crystal  case  method  remark  quadrupole coupling C_Q of ¹⁷O [MHz]  field-gradient asymmetry η
amorphous InGaZnO4 with a low mass density of 5.24 g cm⁻³  O atom (bonded to 2 In, 1 Ga and 1 Zn; 3.64 Å from the defect) at interstitial H (charge -1; as a hydroxyl; nearest metals In at 2.5 Å, In at 2.7 Å, Zn at 2.8 Å, In at 2.8 Å and In at 3.1 Å)  DFT-r2SCAN  such values missed their lab check; a learned potential made the glass; metals trap two of the electrons, and in HSE06 such forms are almost never as stable as charge +1; includes a lasting rearrangement of the glass  5.80  0.67